Within PBEsol, trigonal SnHf2Sr3O9 (P-3m1, #164) (+1.6% isotropic strain within the (0001) plane) is found to have a m_h* (harmonic average over directions) of 1.196 m_0 and an average of the two in-plane principal stresses (tension taken as positive) of 4.710 GPa.
Within PBEsol, GaIn6P7 (R3m) (-2.4% biaxial strain in the (0001) plane) is found to have a m_h* (harmonic average over directions) of 0.144 m_0, an E_strained − E_unstrained of 13.05 meV per atom and an average of the two in-plane principal stresses (tension taken as positive) of -3.639 GPa.
hexagonal TiSiC2 (P6_3mc, #186) (+0.8% isotropic strain within the (11-20) plane) was studied in PBE, where its m_h* (harmonic average over directions) equals 1.563 m_0, its E_strained − E_unstrained equals 1.721 meV per atom and its average of the two in-plane principal stresses (tension taken as positive) equals 2.975 GPa.
Within LDA, rock-salt rubidium bromide (Fm-3m, #225) (-2% axial strain in the [001] direction) is found to have a m_h* (harmonic average over directions) of 1.219 m_0.